Calculated properties

Sb3Te2Se2 (space group #12) by r2SCAN+rVV10 => particle elongation (Gibbs–Wulff construction) 1.05, flatness of the equilibrium crystal habit 1.318, Wulff area ratio A_{hkl}/A_total for the dominant form 36 %, weighted surface energy of the Wulff shape 0.26 J/m², E_f of a 5 nm nanoparticle -0.061 eV per atom, degree of sphericity of the equilibrium crystal habit 0.91
Y3Pt2Ga9 (space group #71) by r2SCAN+rVV10 => particle elongation (Gibbs–Wulff construction) 1.04, flatness of the equilibrium crystal habit 1.06, Wulff area ratio A_{hkl}/A_total for the dominant form 23 %, weighted surface energy of the Wulff shape 1.397 J/m², E_f of a 5 nm nanoparticle -0.577 eV per atom, degree of sphericity of the equilibrium crystal habit 0.96
Ba3Sc2O7 (space group I4/mmm) by r2SCAN (remark: with most of the surface rearranged) => particle elongation (Gibbs–Wulff construction) 1, flatness of the equilibrium crystal habit 1.12, weighted surface energy of the Wulff shape 0.593 J/m², E_f of a 5 nm nanoparticle -2.942 eV per atom, degree of sphericity of the equilibrium crystal habit 0.87
Tm4GeSe3 (space group #139) by r2SCAN+rVV10 => particle elongation (Gibbs–Wulff construction) 1.04, flatness of the equilibrium crystal habit 1, weighted surface energy of the Wulff shape 0.88 J/m², E_f of a 5 nm nanoparticle -1.669 eV per atom, degree of sphericity of the equilibrium crystal habit 0.82, area fraction of {001} facets in the Wulff shape 30.8 %
Y3GaN (space group #221) by r2SCAN => particle elongation (Gibbs–Wulff construction) 1, flatness of the equilibrium crystal habit 1, Wulff area ratio A_{hkl}/A_total for the dominant form 53 %, weighted surface energy of the Wulff shape 1.251 J/m², E_f of a 5 nm nanoparticle -0.913 eV per atom, degree of sphericity of the equilibrium crystal habit 0.94
NiRh2S4 (space group #227) by r2SCAN+rVV10 (remark: with most of the surface rearranged) => particle elongation (Gibbs–Wulff construction) 1, flatness of the equilibrium crystal habit 1, weighted surface energy of the Wulff shape 1.127 J/m², E_f of a 5 nm nanoparticle -0.455 eV per atom, degree of sphericity of the equilibrium crystal habit 0.94
Ca2Pt2In (space group C2/c) by r2SCAN+rVV10 => particle elongation (Gibbs–Wulff construction) 1.12, flatness of the equilibrium crystal habit 1.01, Wulff area ratio A_{hkl}/A_total for the dominant form 17 %, weighted surface energy of the Wulff shape 1.17 J/m², E_f of a 5 nm nanoparticle -0.753 eV per atom, degree of sphericity of the equilibrium crystal habit 0.96
SrMg2Pd (space group #63) by r2SCAN => particle elongation (Gibbs–Wulff construction) 1, flatness of the equilibrium crystal habit 1.138, Wulff area ratio A_{hkl}/A_total for the dominant form 26 %, weighted surface energy of the Wulff shape 0.72 J/m², E_f of a 5 nm nanoparticle -0.304 eV per atom, degree of sphericity of the equilibrium crystal habit 0.95